crystal, symmetry, case, theory, remark, result
Au2CdIn, Pm, (110) surface, "BEEF-vdW, on RPBE's structures", "relaxed again into space group Amm2, with a volume 8% larger than its try's", BEEF-vdW-computed energy of adsorption for COOH -0.05 eV; E_ads(COOH) − E_ads(HCOO) (BEEF-vdW) 0.89 eV; BEEF-vdW-computed energy of adsorption for HCOO -0.94 eV
orthorhombic MnFeGa, Pnma, (2 1 0) face, "BEEF-vdW, on RPBE's structures", -, BEEF-vdW-computed energy of adsorption for COOH -1.16 eV; E_ads(COOH) − E_ads(HCOO) (BEEF-vdW) 0.58 eV; BEEF-vdW-computed energy of adsorption for HCOO -1.74 eV
cubic Li₂MgIn, Fm-3m, (1 1 0) face, "BEEF-vdW, on RPBE's structures", -, BEEF-vdW-computed energy of adsorption for COOH -1.24 eV; E_ads(COOH) − E_ads(HCOO) (BEEF-vdW) 1.70 eV; BEEF-vdW-computed energy of adsorption for HCOO -2.95 eV
trigonal Ni₅Cu₄, P-3m1, "(0001) face, slab: large", "BEEF-vdW, on RPBE's structures", -, BEEF-vdW-computed energy of adsorption for COOH -0.07 eV; BEEF-vdW-computed energy of adsorption for HCOO -0.96 eV; E_ads(COOH) − E_ads(HCOO) (BEEF-vdW) 0.89 eV
tetragonal CrCo, P4/mmm, (1 0 1) face, "BEEF-vdW, on RPBE's structures", -, BEEF-vdW-computed energy of adsorption for COOH -1.86 eV; E_ads(COOH) − E_ads(HCOO) (BEEF-vdW) 0.20 eV; BEEF-vdW-computed energy of adsorption for HCOO -2.05 eV
triclinic LiAg₄In₃, P-1, (0 1 1) face, "BEEF-vdW, on RPBE's structures", relaxed again to a volume 9% larger than its try's, BEEF-vdW-computed energy of adsorption for COOH -0.49 eV
L10 MnGa, -, (1 0 1) face, "BEEF-vdW, on RPBE's structures", -, BEEF-vdW-computed energy of adsorption for COOH -0.56 eV; E_ads(COOH) − E_ads(HCOO) (BEEF-vdW) 1.02 eV; BEEF-vdW-computed energy of adsorption for HCOO -1.58 eV
orthorhombic CaCu₂In, Pmma, (0 0 1) face, "BEEF-vdW, on RPBE's structures", -, BEEF-vdW-computed energy of adsorption for COOH -1.15 eV; E_ads(COOH) − E_ads(HCOO) (BEEF-vdW) 1.61 eV; BEEF-vdW-computed energy of adsorption for HCOO -2.76 eV
Au, Im-3m, (211) surface, "BEEF-vdW, on RPBE's structures", -, BEEF-vdW-computed energy of adsorption for COOH 0.01 eV; E_ads(COOH) − E_ads(HCOO) (BEEF-vdW) 0.37 eV; BEEF-vdW-computed energy of adsorption for HCOO -0.36 eV